Simulation summary

When a gain peak (mostly the wag of NH2 bonded to Al and N) in the infrared difference spectrum (after less before, reacting groups only, field normal to the surface, 20 cm-1 line width) of the step N2H4(g) → N2H3* + H* (at two bonded surface atoms (bare Al and bare N)) on clean AlN(10-10) (1.2 nm² cell) is calculated with r2SCAN+rVV10 (remark: the product may have lower forms), the harmonic frequency is 1196 cm^-1.

When a loss peak (mostly the symmetric Si-H stretch of SiH3 bonded to Ge) in the infrared difference spectrum (after less before, reacting groups only, field normal to the surface, 20 cm-1 line width) of the step SiH3* → SiH* + H2(g) (at two bonded surface atoms (Ge-SiH3 and Ge-H)) on Ge(110) covered with hydrogen except at the reacting site (simulation cell of 1.4 nm²) is calculated with r2SCAN+rVV10 (remark: the product may have lower forms), the harmonic frequency is 2195 cm^-1.

When the band of the O-H stretch of hydrogen-bonded OH bonded to Si (the lower in wavenumber of 2 such; one mode per cell) at the reacting site before the step O-H* + O-SiCl3* → (O)2SiCl2* + HCl (earlier: SiCl4 binds at O-H and loses Cl as HCl) on amorphous SiO2 surface with 4.1 OH groups per nm² (simulation cell of 1.5 nm²) is calculated with rev-vdW-DF2 (remark: such values missed their lab check in r2SCAN+rVV10; one small patch, and a learned potential made the glass), the harmonic frequency is 3340 cm^-1.

We ran r2SCAN+rVV10 on the band of the skeletal bend at N bonded to two C and Hf (mixed with the skeletal bend at Hf bonded to five C, two N and Si; motion of the slab's own bonds; 2 modes per cell) at the reacting site after the step Si-H* + HfCp(NMe2)3 → Si-Hf(C5H5)(NMe2)2* + HNMe2 on hydrogen-terminated silicon (100)-(2×1) with one hydrogen atom at each end of every dimer (simulation cell of 1.2 nm²) (remark: the product may have lower forms; less sure, as it couples to atoms that were held) and found that its ω_harm (intensity-weighted mean) is 333 cm^-1 and its harmonic frequency with H replaced by D is 289 cm^-1.

When the band of the N-H stretch of weakly hydrogen-bonded NH bonded to two Si (2 modes per cell) at the reacting site before the step N-H* + Si(nPr)Cl3 → N-Si(nPr)Cl2* + HCl on β-Si3N4(0001) with 6.0 NH2 and 6.0 NH per nm² (1.5 nm² cell) is calculated with r2SCAN+rVV10 (remark: such values missed their lab check in r2SCAN+rVV10), the ω_harm (intensity-weighted mean) is 3394 cm^-1 and the harmonic frequency with H replaced by D is 2479 cm^-1.

We ran HSE06 at r2SCAN's lattice on Al on Hf's site next to interstitial H in monoclinic HfO2 (P21/c) (charge 0, C1 symmetry, local vibrational mode: the highest of 2, mainly a stretch of O-H) and found that its harmonic vibrational frequency is 3705 cm^-1.

When the band of the bend of CH bonded to two C and Ru (mixed with the C-C stretch of CH bonded to two C and Ru; the highest in wavenumber of 7 such; one mode per cell) at the reacting site after the step aniline → NHPh* + H* (aniline dissociates at a bond to H) on uncovered (0001) face of ruthenium (simulation cell of 1.0 nm²) is calculated with DFT-PBEsol (remark: such values missed their lab check in r2SCAN+rVV10; the product may have lower forms), the harmonic frequency is 1364 cm^-1.

When the band of the bend of OH bonded to three In (the higher in wavenumber of 2 such; one mode per cell) at the reacting site after the step O-H* + HfCl4 → O-HfCl3* + HCl on hydroxylated bixbyite In2O3(111), with 3.4 bridging OH per nm² (1.8 nm² cell) is calculated with r2SCAN+rVV10 (remark: such values missed their lab check in r2SCAN+rVV10; the product may have lower forms), the harmonic frequency is 820 cm^-1 and the harmonic frequency with H replaced by D is 599 cm^-1.

We ran RPBE at r2SCAN's lattice on the Si_Ga defect in wurtzite gallium nitride (charge +1, C3v symmetry, local vibrational mode: the 3rd highest of 5, mainly a stretch of N-Si) (remark: may lie within the host's longitudinal optical band) and found that its harmonic vibrational frequency is 759 cm^-1.

When the Be_Ga defect in zinc-blende gallium arsenide (F-43m, cubic) (charge -1, Td symmetry, local vibrational mode: the only one, 3-fold degenerate) is calculated with HSE06 at r2SCAN's lattice, the harmonic mode frequency ω (64-site supercell, Brillouin zone sampled at one point) is 479 cm^-1.

We ran RPBE at r2SCAN's lattice on Si on Al's site next to interstitial H in alpha-Al2O3 (R-3c) (charge 0, C1 symmetry, local vibrational mode: the highest of 3, mainly a stretch of Si-H) (remark: the structure may be metastable in r2SCAN) and found that its harmonic vibrational frequency is 2584 cm^-1.

We ran ωB97X-D3(BJ) on gaseous ZrO2⁻ (doublet, anion of: zirconium dioxide) and found that its vibrational wavenumber in the harmonic approximation (mode 1 out of 3, lowest first) is 286 cm^-1, its vibrational wavenumber in the harmonic approximation (mode 2 out of 3, lowest first) is 827 cm^-1 and its vibrational wavenumber in the harmonic approximation (mode 3 out of 3, lowest first) is 906 cm^-1.

When gaseous SO2Br⁺ (singlet, rearranged, cation of: bromodioxosulfur) is calculated with ωB97X-D3(BJ), the vibrational wavenumber in the harmonic approximation (mode 1 out of 6, lowest first) is 143 cm^-1, the vibrational wavenumber in the harmonic approximation (mode 2 out of 6, lowest first) is 254 cm^-1, the vibrational wavenumber in the harmonic approximation (mode 3 out of 6, lowest first) is 463 cm^-1, the vibrational wavenumber in the harmonic approximation (mode 4 out of 6, lowest first) is 614 cm^-1, the vibrational wavenumber in the harmonic approximation (mode 5 out of 6, lowest first) is 1028 cm^-1 and the vibrational wavenumber in the harmonic approximation (mode 6 out of 6, lowest first) is 1434 cm^-1.

When interstitial C in zinc-blende SiGe (F-43m) (an ordered alloy, charge +1, C2v symmetry, local vibrational mode: the highest of 4) is calculated with DFT-r2SCAN, the harmonic vibrational frequency is 882 cm^-1, the harmonic mode frequency ω (64-site supercell, Brillouin zone sampled at one point) is 899 cm^-1 and the harmonic wavenumber ν̃ with the defect's carbon-12 atom replaced by carbon-13 is 854 cm^-1.

When the C_As defect in CuAu-I ordered In0.5Ga0.5As (In and Ga in alternate (001) planes (the real alloy is mostly random), charge -1, C2v symmetry, local vibrational mode: the highest of 3) is calculated with RPBE at r2SCAN's lattice, the harmonic mode frequency ω (64-site supercell, Brillouin zone sampled at one point) is 564 cm^-1.

When a nearest-neighbor V_C–B_Si pair in 4H-silicon carbide (P6_3mc, hexagonal) (4H polytype, charge +1, C3v symmetry, local vibrational mode: the only one, mostly of atoms other than the defect's B, 2-fold degenerate, in a phonon gap) is calculated with RPBE at r2SCAN's lattice (remark: its lab check passed, but had no case like this), the harmonic vibrational frequency is 687 cm^-1.